Computed values

α-quartz SiO2 (P3221, No. 154), C-vacancy pair (C(Si)–v(O)), net spin 0 μB at charge +2 and 1 μB at charge +1, in a metastable form at charge +1 by HISS (remark: one charge is never the lowest (negative U); an unsure charge correction; such values missed their lab check) -> vertical emission energy for radiative capture of an electron by the defect in charge state +2 1.77 eV, vertical absorption energy for exciting an electron from the defect at charge +1 to the conduction band 6.68 eV, vertical PL energy, valence band hole captured by the defect at q = +1 2.29 eV, vertical optical transition energy for hole ionization at q = +2 7.21 eV
a Ge dangling bond (backed by three Ge) with added F near the interface of GeO2 on Ge(001) (model 2), 0.0 Å into the Ge from interface 2 by HISS (remark: one site in one model; the site was built around H, so may be tight; a lower structure may be missing; not checked against measurements) -> binding energy of F relative to a free F atom (positive if bound), charge state 0 before and after binding 4.41 eV, Eb vs. free F atom (EF = EV of Ge, positive if bound) 4.41 eV, binding energy relative to an isolated F atom with the Fermi level at Ge midgap (positive = bound) 4.20 eV, energy required to remove F as a free atom with EF at the bottom of the Ge conduction band 3.74 eV
a single N adatom on bare TaC(100) by r2SCAN+rVV10 (remark: not checked against measurements) -> E_ads (vs. isolated atom, negative = bound) -5.096 eV
Ru (P63/mmc, No. 194), Al_Ru + B_i defect complex, 96-site supercell, 4.51 Å apart, sharing 1 host neighbour, B beside 6 Ru by r2SCAN -> nearest B–Ru separation 1.99 Å